Simulation summary

Formula & Symmetry & System & Method & Result \\
\hline
B2 TiRu & Pm-3m & - & PBE & electronic density of states near the Fermi level (within about 0.2 eV) 0.267 states/eV per atom; mean carrier speed at the Fermi energy 6.603 10⁵ m/s \\
tetragonal FePt$_2$Ni & P4/mmm & +1% uniaxial strain along [001] & PBE & electronic density of states near the Fermi level (within about 0.2 eV) 0.768 states/eV per atom; mean carrier speed at the Fermi energy 3.746 10⁵ m/s; spin polarization near the Fermi level -53.36 %; max. atomic spin moment m$_s$ 3.122 μ_B \\
orthorhombic ZrCdH$_3$ & Cmcm & - & PW91 & electronic density of states near the Fermi level (within about 0.2 eV) 0.249 states/eV per atom \\
orthorhombic Mn$_2$AlGa$_2$ & Cmmm & - & PBEsol & electronic density of states near the Fermi level (within about 0.2 eV) 0.609 states/eV per atom; spin polarization near the Fermi level -25.58 %; max. atomic spin moment m$_s$ 2.527 μ_B \\
beta′-AgZn & Pm$\bar{3}$m & - & PW91 & electronic density of states near the Fermi level (within about 0.2 eV) 0.249 states/eV per atom; mean carrier speed at the Fermi energy 14.04 10⁵ m/s \\
rhombohedral Ti$_3$VC$_2$N$_2$ & R$\bar{3}$m & - & PW91 & electronic density of states near the Fermi level (within about 0.2 eV) 0.418 states/eV per atom \\
LiFeP & P4/nmm & -3% uniaxial strain along [001] & LDA & electronic density of states near the Fermi level (within about 0.2 eV) 0.504 states/eV per atom; strain energy E$_s$ 4.572 meV atom⁻¹; uniaxial normal stress (compression negative) -3.606 GPa \\
tetragonal Sr$_2$TiNbO$_6$ & P4/mmm & +1.5% uniaxial strain along [100], other dimensions held & PW91 & electronic density of states near the Fermi level (within about 0.2 eV) 0.206 states/eV per atom \\